Simulation summary

Crystal	Symmetry	System	Functional	Remark	Result
TiVB2	Amm2	-	LDA+SOC	-	density of electronic states g(E) within roughly 0.2 eV on either side of the Fermi level 0.480 states/eV per atom; average Fermi velocity 3.565 10⁵ m/s
LuTi2FeN	P4/mmm	at 3 GPa	PBEsol	-	density of electronic states g(E) within roughly 0.2 eV on either side of the Fermi level 1.075 states/eV per atom; DOS spin polarization near E_F -2.54 %; highest spin magnetic moment among all atomic sites 2.183 μB
Sr2HfNiO6	P4/mmm	-	MS0	doubtful: the average over energy may be far from the value at the Fermi level itself, and can even change the other way	density of electronic states g(E) within roughly 0.2 eV on either side of the Fermi level 0.318 states/eV per atom
Zr4Pt2NiPd	Pm	-	r2SCAN-L	-	density of electronic states g(E) within roughly 0.2 eV on either side of the Fermi level 0.775 states/eV per atom
tungsten tetraboride	Immm	+2.25% shear strain between [100] and [010]	TM	-	density of electronic states g(E) within roughly 0.2 eV on either side of the Fermi level 0.084 states/eV per atom; E_strained − E_unstrained 4.050 meV atom⁻¹; shear component of the stress tensor 6.803 GPa
Ti5Fe4Ir	P4/mmm	-	r2SCAN	doubtful	density of electronic states g(E) within roughly 0.2 eV on either side of the Fermi level 0.553 states/eV per atom; DOS spin polarization near E_F 5.05 %; isotropic shear modulus μ (Hill approximation) 73.38 GPa; Young's modulus (Voigt–Reuss–Hill average) 155.8 GPa; elastic tensor component C11 193.3 GPa; elastic tensor component C12 -1.61 GPa
RuPdSb	F-43m	-	MS1	-	density of electronic states g(E) within roughly 0.2 eV on either side of the Fermi level 0.487 states/eV per atom; average Fermi velocity 6.293 10⁵ m/s
Ti3AuIn2	P4/mmm	-	WC	-	density of electronic states g(E) within roughly 0.2 eV on either side of the Fermi level 0.940 states/eV per atom
Ga3BN3P	Cm	on the lattice of Al3BN3P	vdW-DF-C09	-	density of electronic states g(E) within roughly 0.2 eV on either side of the Fermi level 0.023 states/eV per atom
ErAuZn4	F-43m	-	HSE06	-	density of electronic states g(E) within roughly 0.2 eV on either side of the Fermi level 0.418 states/eV per atom; DOS spin polarization near E_F -3.61 %; highest spin magnetic moment among all atomic sites 3.059 μB
CrRh6Au	P4/mmm	-	WC	-	density of electronic states g(E) within roughly 0.2 eV on either side of the Fermi level 1.044 states/eV per atom; DOS spin polarization near E_F 11.88 %; highest spin magnetic moment among all atomic sites 0.716 μB
ErRhIn5	P4/mmm	-	MS1	-	density of electronic states g(E) within roughly 0.2 eV on either side of the Fermi level 0.900 states/eV per atom; DOS spin polarization near E_F -69.29 %; highest spin magnetic moment among all atomic sites 2.517 μB
RbKNaAgF6	F-43m	on the lattice of RbKNaCuF6	r2SCAN	-	density of electronic states g(E) within roughly 0.2 eV on either side of the Fermi level 0.891 states/eV per atom
GaSnBi	I4mm	-0.5% biaxial strain in the (100) plane	r2SCAN	-	density of electronic states g(E) within roughly 0.2 eV on either side of the Fermi level 0.481 states/eV per atom; average Fermi velocity 11.42 10⁵ m/s; E_strained − E_unstrained 0.319 meV atom⁻¹; average of the two in-plane principal stresses (tension taken as positive) -0.321 GPa
Pb2TiBiSe6	R-3	-3% biaxial strain in the (0001) plane, other dimensions held	PBEsol	-	density of electronic states g(E) within roughly 0.2 eV on either side of the Fermi level 0.465 states/eV per atom; E_strained − E_unstrained 12.29 meV atom⁻¹; average of the two in-plane principal stresses (tension taken as positive) -2.227 GPa
Ti2AuAg	Pmma	-	PBEsol	-	density of electronic states g(E) within roughly 0.2 eV on either side of the Fermi level 0.559 states/eV per atom
LuB2C2	P4/mbm	+4.5% shear strain between [110] and [001]	WC	-	density of electronic states g(E) within roughly 0.2 eV on either side of the Fermi level 0.160 states/eV per atom
Ag3In2	P-3m1	-	r2SCAN-L	-	density of electronic states g(E) within roughly 0.2 eV on either side of the Fermi level 0.266 states/eV per atom
HfTaSi	P-62m	on the lattice of HfMoSi	r2SCAN+rVV10	-	density of electronic states g(E) within roughly 0.2 eV on either side of the Fermi level 0.844 states/eV per atom
Na3WO4	I-42m	-	LDA	doubtful: a missing or small moment may come from starting with too little spin, or none	density of electronic states g(E) within roughly 0.2 eV on either side of the Fermi level 0.456 states/eV per atom
AsS	P63/mmc	-	PBEsol+D3	-	density of electronic states g(E) within roughly 0.2 eV on either side of the Fermi level 0.448 states/eV per atom; average Fermi velocity 9.114 10⁵ m/s
TiPdNiGa	F-43m	-	LAK	-	density of electronic states g(E) within roughly 0.2 eV on either side of the Fermi level 0.790 states/eV per atom; average Fermi velocity 2.989 10⁵ m/s
CuIr7	Fm-3m	-	HISS+SOC	-	density of electronic states g(E) within roughly 0.2 eV on either side of the Fermi level 0.638 states/eV per atom
HfFePd6	P4/mmm	-0.8% biaxial strain in the (001) plane	LDA	-	density of electronic states g(E) within roughly 0.2 eV on either side of the Fermi level 0.547 states/eV per atom; DOS spin polarization near E_F -24.94 %; highest spin magnetic moment among all atomic sites 3.324 μB; magnetocrystalline anisotropy energy (MAE, easy axis positive) 0.015 meV atom⁻¹; K_MCA (> 0 for an easy axis) 0.168 MJ/m³; μ_orb of the most magnetic element 0.084 μB
MgZrPdHg	F-43m	-	MS-B86bl	-	density of electronic states g(E) within roughly 0.2 eV on either side of the Fermi level 0.521 states/eV per atom; average Fermi velocity 5.319 10⁵ m/s
Ti2Co3Ag2	R3m	-	r2SCAN	-	density of electronic states g(E) within roughly 0.2 eV on either side of the Fermi level 0.677 states/eV per atom; DOS spin polarization near E_F -8.14 %; highest spin magnetic moment among all atomic sites 2.083 μB
Nb3P2	P4/mbm	-	r2SCAN+SOC	-	density of electronic states g(E) within roughly 0.2 eV on either side of the Fermi level 0.621 states/eV per atom
Au2SnSb2	R-3m	-3% biaxial strain in the (0001) plane	HSE06	-	density of electronic states g(E) within roughly 0.2 eV on either side of the Fermi level 0.419 states/eV per atom; E_strained − E_unstrained 7.854 meV atom⁻¹; average of the two in-plane principal stresses (tension taken as positive) -1.558 GPa
La4Co2ZnCd2	Pm	-	PBEsol	-	density of electronic states g(E) within roughly 0.2 eV on either side of the Fermi level 0.804 states/eV per atom
FePd2Ni	I4/mmm	-	TM	-	density of electronic states g(E) within roughly 0.2 eV on either side of the Fermi level 0.917 states/eV per atom; average Fermi velocity 2.709 10⁵ m/s; DOS spin polarization near E_F -66.38 %; highest spin magnetic moment among all atomic sites 3.133 μB
Ta2Ru	P-3m1	-	r2SCAN	-	density of electronic states g(E) within roughly 0.2 eV on either side of the Fermi level 0.349 states/eV per atom
Nb3Se2Te4	P-6m2	-	rev-vdW-DF2	-	density of electronic states g(E) within roughly 0.2 eV on either side of the Fermi level 1.118 states/eV per atom